DFT results

[PBEsol] LaWN2 (space group P4/mmm): elastic Debye temperature = 476.8 K
[PBEsol] Ag2MgSiO4 (space group C2/m, #12): elastic Debye temperature = 455.1 K
[HSE06] PtPd2Cu (space group P4/mmm, #123): elastic Debye temperature = 275.3 K
[LDA] NaLi2GaI4 (space group I4/mmm, #139): elastic Debye temperature = 184.1 K
[MACE-MPA-0 (machine-learned potential)] InGaB3P5 (space group Cm, #8): elastic Debye temperature = 446.2 K
[PBEsol] Zn3STe2 (space group P3m1, #156): elastic Debye temperature = 249.7 K
[PBEsol] Sr4O2SBr2 (space group C2/m, #12): elastic Debye temperature = 171.0 K
[PBEsol] RbLiCdTe2 (space group I-4m2, #119): elastic Debye temperature = 154.7 K